DFT results

At the r2SCAN+rVV10 level, AuAg4Sn (C2/m, monoclinic) shows a cell volume per atom of 18 Å3/atom.
At the HSE06 hybrid DFT level, SnC7Si4 (P1) (remark: doubtful: it includes the strain energy of another functional's geometry) shows a ΔHf of 0.6 eV per atom.